Computed values

Compound & Symmetry & Case & Method & Remark & Result \\
\hline
Hf3NiSi3 & C2/m, #12 & - & r2SCAN+SOC & - & N(E) within ~0.4 eV of E_F 0.414 states/eV per atom \\
Ca2Rh3P & R-3m, #166 & - & HSE12s & - & N(E) within ~0.4 eV of E_F 0.356 states/eV per atom \\
Ir3Ni & P4/mmm & - & TM & - & N(E) within ~0.4 eV of E_F 1.106 states/eV per atom \\
Hf2TiMoN2 & Amm2, #38 & C substitutional on N (next to 4 Hf, 1 Mo and 1 Ti), 1 in every 8 substituted & DFT (PBEsol) & - & N(E) within ~0.4 eV of E_F 0.535 states/eV per atom \\
Sn3GeSi10 & Cm, #8 & Ga substitutional on Si (site 9 of 10), 1 in every 50 substituted & DFT (PBEsol) & - & N(E) within ~0.4 eV of E_F 0.093 states/eV per atom \\
infinite-layer CaCuO2 & - & - & r2SCAN meta-GGA & - & N(E) within ~0.4 eV of E_F 0.176 states/eV per atom \\
Ni2In3 & P-3m1, #164 & Sb substitutional on Ni, 1 in every 12 substituted & AM05 & - & N(E) within ~0.4 eV of E_F 0.319 states/eV per atom \\
Y2Fe3Al & R-3m, #166 & Hf substitutional on Y, 1 in every 8 substituted & DFT-LDA & - & N(E) within ~0.4 eV of E_F 1.016 states/eV per atom; spin polarization near the Fermi level -12.47 %; total magnetic moment per cell 13.49 μB; highest spin magnetic moment among all atomic sites 1.396 μB \\
Sb8Te3 & C2/m, #12 & neutral missing Sb atom (site 2 of 4), supercell size: 33 atoms & rev-vdW-DF2 & - & N(E) within ~0.4 eV of E_F 0.301 states/eV per atom \\
V8Pd & I4/mmm & - & BEEF-vdW & - & N(E) within ~0.4 eV of E_F 1.204 states/eV per atom \\
Sr2NiCuP2 & P-6m2, #187 & - & DFT (PBEsol) & - & N(E) within ~0.4 eV of E_F 0.432 states/eV per atom \\
La2Y3ScTe6 & P-1, #2 & neutral Sc-on-Y antisite (site 1 of 2), supercell size: 36 atoms & DFT-LDA & - & N(E) within ~0.4 eV of E_F 0.709 states/eV per atom \\
Y4RuPt3 & P4/mmm & - & r2SCAN+SOC & - & N(E) within ~0.4 eV of E_F 0.425 states/eV per atom \\
YPd2Zn4 & P42/mnm & - & DFT (PBEsol) & - & N(E) within ~0.4 eV of E_F 0.370 states/eV per atom \\
Ca2ZnGa3Al4 & P-4m2, #115 & neutral missing Ga atom (4-fold site), supercell size: 30 atoms & HISS & - & N(E) within ~0.4 eV of E_F 0.242 states/eV per atom \\
Li4Pt3Si & R32 & - & LAK & - & N(E) within ~0.4 eV of E_F 0.236 states/eV per atom \\
spinel MgV2O4 & Fd-3m & Hf substituting for Mg, 1 in 4 & MS-B86bl & not the ground state & N(E) within ~0.4 eV of E_F 0.252 states/eV per atom; spin polarization near the Fermi level 99.37 %; total magnetic moment per cell 18 μB; highest spin magnetic moment among all atomic sites 2.163 μB \\
CuPd15Ag20 & Cm, #8 & - & rVV10 & - & N(E) within ~0.4 eV of E_F 0.438 states/eV per atom \\
CaPtAuAl2 & P4/nmm, #129 & neutral N interstitial, supercell size: 30 atoms & MGGAC & - & N(E) within ~0.4 eV of E_F 0.422 states/eV per atom \\
Sc4Ru7Ge6 & Im-3m, #229 & Si substitutional on Ge, 1 in every 12 substituted & DFT (PBEsol) & - & N(E) within ~0.4 eV of E_F 0.741 states/eV per atom \\
C54 titanium disilicide & Fddd, #70 & Re substitutional on Si, 1 in every 24 substituted & HISS+SOC & - & N(E) within ~0.4 eV of E_F 0.287 states/eV per atom \\
Hf5Si3 & P6_3/mcm, #193 & Ge substitutional on Si, 1 in every 18 substituted & r2SCAN meta-GGA & - & N(E) within ~0.4 eV of E_F 0.449 states/eV per atom \\
Pt3Au & P4/mmm & In substituting for Au, 12.5% In & MS0 & - & N(E) within ~0.4 eV of E_F 1.125 states/eV per atom \\
Y2IrNi3 & R-3m, #166 & Au substitutional on Ir, 1 in every 4 substituted & BLYP & - & N(E) within ~0.4 eV of E_F 0.778 states/eV per atom \\
MgSc2Br6 & C2/m & neutral Sc vacancy, 27-atom cell & HSE06+D3(BJ) & - & N(E) within ~0.4 eV of E_F 0.287 states/eV per atom \\
CaIr2RhAl4 & R-3m, #166 & Ru substitutional on Ir, 25% Ru-doped & HSE12 & - & N(E) within ~0.4 eV of E_F 0.166 states/eV per atom \\
Li3MnPt4Sn4 & P-43m, #215 & - & DFT-LDA & not the ground state & N(E) within ~0.4 eV of E_F 0.558 states/eV per atom; spin polarization near the Fermi level -18.60 %; highest spin magnetic moment among all atomic sites 3.535 μB \\
CuAl2-type AgIn2 & - & Al substitutional on In, 25% Al-doped & HSE06 hybrid DFT & - & N(E) within ~0.4 eV of E_F 0.322 states/eV per atom \\
Sc4AgZn2Al & R-3m & neutral Al vacancy, 32-atom cell & optB88-vdW & - & N(E) within ~0.4 eV of E_F 0.952 states/eV per atom \\
Ga5PNAs2Sb & Cm, #8 & - & DFT (PBEsol) & - & N(E) within ~0.4 eV of E_F 0.081 states/eV per atom; mixing energy relative to Ga5N2As2Sb and Ga5P2As2Sb in the Cm structure 0.936 meV atom⁻¹ \\
MoPd2Ge3 & Pmc2_1, #26 & neutral Pd-on-Ge antisite (next to 2 Ge, 1 Mo and 5 Pd), supercell size: 24 atoms & DFT (PBEsol) & - & N(E) within ~0.4 eV of E_F 0.406 states/eV per atom \\
Rh4Ni2In2BC & I4/mmm, #139 & - & r2SCAN meta-GGA & - & N(E) within ~0.4 eV of E_F 0.410 states/eV per atom; VRH shear modulus G 66.14 GPa; Young's modulus (Voigt–Reuss–Hill average) 179.7 GPa; mixing energy relative to Rh2NiInB and Rh2NiInC in the P4/mmm structure -5.059 meV atom⁻¹; ν_H 0.359; polycrystalline longitudinal elastic wave velocity v_l 5.489 km s⁻¹ \\